DFT results

PBE gives tetragonal Li6ZnO4 (space group P4_2/nmc) (ε_biax = +1.5% in the (001) plane) an atomic volume of 9.4 Å3/atom.